H interstitial near the amorphous Al2O3/amorphous InGa3Zn2O8 interface, distance to interface 1 = 1.9 Å, in a-Al2O3, CN(O) = 1 at q = +1, CN(Ga) = 1 at q = -1 by HSE06 (remark: one site in one model; one charge is only metastable; the H stays a proton, with its electrons on the stack's own atoms; its depth differs with its charge; this method missed its lab check) → (0/-1) charge transition level above the VBM of amorphous InGa3Zn2O8 3.15 eV, trap depth below the conduction band of amorphous InGa3Zn2O8, 0/-1 transition -0.29 eV, (0/-1) charge transition level above the VBM of amorphous Al2O3 2.86 eV, trap depth below the conduction band of amorphous Al2O3, 0/-1 transition 2.58 eV
W_Hf near the a-HfO2/a-InGa3Zn2O8 interface, at a depth of 0.6 Å in amorphous HfO2 from interface 2, 6-fold coordinated by O by HISS (remark: one site in one model; one charge is only metastable; the same calculation in HSE06 missed its lab check) → (+1/0) charge transition level above the VBM of amorphous InGa3Zn2O8 3.91 eV